DFT results

formula; space group; theory; net magnetic moment μ [Bohr magnetons per atom]
FeNi24Ga4Ge3; Pm-3m, No. 221; r²SCAN; 0.35
GdB2C2; P4/mbm, No. 127; r²SCAN; 0.00
Ca3LaH9; Cm, No. 8; r²SCAN; 0.00
Li2PtAl2; R-3m; r²SCAN; 0.00
Pt6InGa5; P-62m, No. 189; r²SCAN; 0.00
Cs3Ga13As10; Pm-3, No. 200; r2SCAN+rVV10; 0.00
Ba4Zn2O; I4/mmm; r²SCAN; 0.00
La3Mo2N6; I4/mmm, No. 139; r²SCAN; 0.00
HfV2C2; R-3m, No. 166; r²SCAN; 0.00
Na2Cd3GeO6; C2/m; r²SCAN; 0.00
Ba8Hf6O19(O2); C2, No. 5; r²SCAN; 0.00
Li3SrCaPN4; P2_1/m, No. 11; HSE06; 0.00
Zr3AgHg2; Cmmm, No. 65; r²SCAN; 0.00
WMn2Be; Fm-3m, No. 225; PBEsol; 0.48
Ca4AlSi3; Imm2, No. 44; PBEsol; 0.00
Pb3CuRu4O14; R-3m; PBEsol; 0.00
Ti2Ge3N; P63/mmc; PBEsol; 0.00
SrTeO4; Pbcn; r²SCAN; 0.00
Rh2ZnTe; P4/nmm, No. 129; r²SCAN; 0.00
Mg2ZnN2; P63/mmc; r²SCAN; 0.00
Zn3N2; C2/m; r²SCAN; 0.00
AsS3; P321, No. 150; r2SCAN+rVV10; 0.00
Nb11W2InSe2; P4/mmm, No. 123; r²SCAN; 0.00
Mg3Ga4O9; C2/m, No. 12; HSE06; 0.00